According to HSE06 + SOC, Zn0.5Cd0.5Se/Zn0.25Mg0.75Se0.875Te0.125 on Zn0.625Cd0.375Se(001) has a conduction band step from Zn0.5Cd0.5Se to Zn0.25Mg0.75Se0.875Te0.125 of 0.733 eV, a valence band step from Zn0.25Mg0.75Se0.875Te0.125 to Zn0.5Cd0.5Se of 0.284 eV, a calculated band gap Eg of Zn0.5Cd0.5Se of 1.74 eV and a calculated band gap Eg of Zn0.25Mg0.75Se0.875Te0.125 of 2.76 eV.
According to HSE06 + SOC, the junction between Ge and Al0.4375Ga0.5625As0.375P0.625, coherently strained to (110)-oriented GaAs (remark: this method failed a lab check: barrier for electrons) has a conduction band step from Ge to Al0.4375Ga0.5625As0.375P0.625 of 0.182 eV.
At the a dielectric-dependent hybrid + SOC level, the junction between Sr0.5Ca0.5SnO3 and PbTiO3, coherently strained to (001)-oriented SrTiO3 (remark: this method failed a lab check: barrier for electrons) shows a conduction band step from Sr0.5Ca0.5SnO3 to PbTiO3 of -0.680 eV.
At the HSE06 + SOC level, the junction between AlGaAs (Al fraction 0.3125) and InAlP (In fraction 0.25), coherently strained to (001)-oriented GaAs shows a conduction band step from Al0.3125Ga0.6875As to In0.25Al0.75P of -0.337 eV, a valence band step from In0.25Al0.75P to Al0.3125Ga0.6875As of 0.668 eV, a calculated band gap Eg of Al0.3125Ga0.6875As of 1.72 eV and a calculated band gap Eg of In0.25Al0.75P of 2.05 eV.
At the HSE06 + SOC level, Hg0.625Zn0.375S0.8125Te0.1875/Zn0.0625Cd0.9375S on Zn0.0625Cd0.9375S(110) shows a conduction band step from Hg0.625Zn0.375S0.8125Te0.1875 to Zn0.0625Cd0.9375S of 0.499 eV, a valence band step from Zn0.0625Cd0.9375S to Hg0.625Zn0.375S0.8125Te0.1875 of 0.762 eV, a calculated band gap Eg of Hg0.625Zn0.375S0.8125Te0.1875 of 0.887 eV and a calculated band gap Eg of Zn0.0625Cd0.9375S of 2.15 eV.
According to a dielectric-dependent hybrid + SOC, β-Al0.25In0.25Ga1.5O3/β-AlIn0.5Ga0.5O3 on β-Al0.25In0.25Ga1.5O3(001) has a conduction band step from β-Al0.25In0.25Ga1.5O3 to β-AlIn0.5Ga0.5O3 of 0.157 eV, a calculated band gap Eg of β-Al0.25In0.25Ga1.5O3 of 4.93 eV and a calculated band gap Eg of β-AlIn0.5Ga0.5O3 of 5.13 eV.
At the a dielectric-dependent hybrid + SOC level, the junction between β-Al0.25In0.5Ga1.25O3 and β-Al0.5In0.25Ga1.25O3, coherently strained to (010)-oriented β-Al0.25In0.25Ga1.5O3 shows a conduction band step from β-Al0.25In0.5Ga1.25O3 to β-Al0.5In0.25Ga1.25O3 of 0.486 eV, a calculated band gap Eg of β-Al0.25In0.5Ga1.25O3 of 4.57 eV and a calculated band gap Eg of β-Al0.5In0.25Ga1.25O3 of 5.11 eV.
According to HSE06 + SOC, GaAs0.5625Sb0.4375/AlAs on In0.3125Ga0.6875As(001) has a conduction band step from GaAs0.5625Sb0.4375 to AlAs of 0.0538 eV, a valence band step from AlAs to GaAs0.5625Sb0.4375 of 0.946 eV, a calculated band gap Eg of GaAs0.5625Sb0.4375 of 0.798 eV and a calculated band gap Eg of AlAs of 1.80 eV.
At the HSE06 + SOC level, the junction between AlGaN (Al fraction 0.25) and InGaN (In fraction 0.375), coherently strained to (0001)-oriented ZnO shows a conduction band step from Al0.25Ga0.75N to In0.375Ga0.625N of -1.15 eV, a calculated band gap Eg of Al0.25Ga0.75N of 3.45 eV and a calculated band gap Eg of In0.375Ga0.625N of 1.87 eV.
At the HSE06 + SOC level, the junction between InGaAs (In fraction 0.75) and Al0.125Ga0.875As0.1875Sb0.8125, coherently strained to (001)-oriented AlAs0.25Sb0.75 shows a conduction band step from In0.75Ga0.25As to Al0.125Ga0.875As0.1875Sb0.8125 of 0.777 eV, a valence band step from Al0.125Ga0.875As0.1875Sb0.8125 to In0.75Ga0.25As of -0.423 eV, a calculated band gap Eg of In0.75Ga0.25As of 0.319 eV and a calculated band gap Eg of Al0.125Ga0.875As0.1875Sb0.8125 of 0.674 eV.
According to HSE06 + SOC, the junction between In0.25Ga0.75As0.1875Sb0.8125 and InAlAs (In fraction 0.3125), coherently strained to (001)-oriented In0.625Al0.375As has a conduction band step from In0.25Ga0.75As0.1875Sb0.8125 to In0.3125Al0.6875As of 0.202 eV, a valence band step from In0.3125Al0.6875As to In0.25Ga0.75As0.1875Sb0.8125 of 1.01 eV, a calculated band gap Eg of In0.25Ga0.75As0.1875Sb0.8125 of 0.405 eV and a calculated band gap Eg of In0.3125Al0.6875As of 1.62 eV.
According to HSE06 + SOC, the junction between Si and SiSn (Sn fraction 0.03125), coherently strained to (110)-oriented Si0.75Ge0.25 has a conduction band step from Si to Si0.96875Sn0.03125 of 0.0382 eV, a valence band step from Si0.96875Sn0.03125 to Si of -0.0602 eV, a calculated band gap Eg of Si of 1.05 eV and a calculated band gap Eg of Si0.96875Sn0.03125 of 1.03 eV.
According to HSE06 + SOC, In0.5Al0.0625Ga0.4375As/Al0.625Ga0.375As0.4375Sb0.5625 on InP(001) has a conduction band step from In0.5Al0.0625Ga0.4375As to Al0.625Ga0.375As0.4375Sb0.5625 of 0.994 eV, a valence band step from Al0.625Ga0.375As0.4375Sb0.5625 to In0.5Al0.0625Ga0.4375As of -0.249 eV, a calculated band gap Eg of In0.5Al0.0625Ga0.4375As of 0.742 eV and a calculated band gap Eg of Al0.625Ga0.375As0.4375Sb0.5625 of 1.49 eV.
At the HSE06 + SOC level, the junction between InGaSb (In fraction 0.25) and AlAsSb (Sb fraction 0.5), coherently strained to (001)-oriented GaSb shows a conduction band step from In0.25Ga0.75Sb to AlAs0.5Sb0.5 of 0.226 eV, a valence band step from AlAs0.5Sb0.5 to In0.25Ga0.75Sb of 0.694 eV, a calculated band gap Eg of In0.25Ga0.75Sb of 0.400 eV and a calculated band gap Eg of AlAs0.5Sb0.5 of 1.32 eV.
According to HSE06 + SOC, CdTe/Cd0.1875Mg0.8125Se0.3125Te0.6875 on CdTe(001) has a conduction band step from CdTe to Cd0.1875Mg0.8125Se0.3125Te0.6875 of 0.532 eV, a valence band step from Cd0.1875Mg0.8125Se0.3125Te0.6875 to CdTe of 0.532 eV, a calculated band gap Eg of CdTe of 1.27 eV and a calculated band gap Eg of Cd0.1875Mg0.8125Se0.3125Te0.6875 of 2.33 eV.
At the HSE06 + SOC level, Ge0.875Sn0.125/Si0.21875Ge0.65625Sn0.125 on Ge0.895Sn0.105(001) shows a conduction band step from Ge0.875Sn0.125 to Si0.21875Ge0.65625Sn0.125 of 0.270 eV, a valence band step from Si0.21875Ge0.65625Sn0.125 to Ge0.875Sn0.125 of 0.136 eV, a calculated band gap Eg of Ge0.875Sn0.125 of 0.278 eV and a calculated band gap Eg of Si0.21875Ge0.65625Sn0.125 of 0.684 eV.